Calculated properties

compound & symmetry & system & functional & remark & result \\
\hline
corundum (alumina) & - & C substituting for O neighboring Zn substituting for Al, global-minimum configuration found for each charge state & DD-r2SCAN & the supercell may bias an open shell's anisotropy; not checked against measurements & lowest principal value of the elastic dipole (positive if it expands the crystal) (charge +2, Fermi level at the valence band top) 6.1 eV; middle principal value of the elastic dipole (positive if it expands the crystal) (charge +2, Fermi level at the valence band top) 21.9 eV; highest principal value of the elastic dipole (positive if it expands the crystal) (charge +2, Fermi level at the valence band top) 26.2 eV \\
monoclinic hafnium oxide & P21/c, no. 14 & Rh interstitial defect, global-minimum configuration found for each charge state & DFT-r2SCAN & the supercell may bias an open shell's anisotropy; not checked against measurements & lowest principal value of the elastic dipole (positive if it expands the crystal) (charge +2, Fermi level at the valence band top) 3.1 eV; middle principal value of the elastic dipole (positive if it expands the crystal) (charge +2, Fermi level at the valence band top) 12.6 eV; highest principal value of the elastic dipole (positive if it expands the crystal) (charge +2, Fermi level at the valence band top) 17.7 eV \\
4H-silicon carbide & - & C on the Si site neighboring N substituting for C, global-minimum configuration found for each charge state & DFT-HSE06 & not checked against measurements & lowest principal value of the elastic dipole (positive if it expands the crystal) (charge 0) -19.4 eV; middle principal value of the elastic dipole (positive if it expands the crystal) (charge 0) -17.3 eV; highest principal value of the elastic dipole (positive if it expands the crystal) (charge 0) 4.2 eV \\
diamond cubic silicon & Fd-3m, no. 227 & substitutional Pt dopant neighboring a H interstitial defect, global-minimum configuration found for each charge state & DFT-HSE06 & - & lowest principal value of the elastic dipole (positive if it expands the crystal) (charge 0) -5.9 eV; middle principal value of the elastic dipole (positive if it expands the crystal) (charge 0) 3.5 eV; highest principal value of the elastic dipole (positive if it expands the crystal) (charge 0) 4.5 eV \\
2H-aluminum nitride & - & Ca substituting for Al neighboring Mg substituting for Al, global-minimum configuration found for each charge state & DFT-HSE06 & the spin is unsure; not checked against measurements & lowest principal value of the elastic dipole (positive if it expands the crystal) (charge 0) 17.2 eV; middle principal value of the elastic dipole (positive if it expands the crystal) (charge 0) 25.1 eV; highest principal value of the elastic dipole (positive if it expands the crystal) (charge 0) 25.5 eV \\